Computed values

Within PBEsol+DMFT, Sr substituting for Ba (site 2 of 2) in Ba2MnO3 (C2/c) (1 in 8) (remark: not the ground state) is found to have a largest lasting moment of a d shell in the paramagnet of 4.754 μB and a largest instantaneous moment of a d shell of 4.780 μB. Pd1 Rh8(100) (I4/mmm, #139) (8.0 Å film) was studied in PBEsol+DMFT, where its largest lasting moment of a d shell in the paramagnet equals 0.269 μB, its largest instantaneous moment of a d shell equals 1.340 μB and its mass enhancement of the quasiparticles equals 1.305. Fe-site Hf in cubic perovskite strontium ferrate(IV) (1 in 7) was studied in PBEsol+DMFT, where its largest lasting moment of a d shell in the paramagnet equals 3.733 μB and its largest instantaneous moment of a d shell equals 3.889 μB. The (110) surface of MnFeGa (I4mm) (5.5 Å film) was studied in PBEsol+DMFT, where its largest lasting moment of a d shell in the paramagnet equals 2.822 μB and its largest instantaneous moment of a d shell equals 3.184 μB.